DFT results

The (110) surface of TiMnFeAl (F-43m) (8.2 Å film) was studied in GAM (remark: doubtful), where its total magnetic moment per atom equals 0.9 Bohr magnetons per atom.

Zr_Nb in Nb3Te4 (P63/m, no. 176) (1-in-12 replacement) was studied in hybrid DFT (HSE06), where its substitution energy equals -1.0 eV.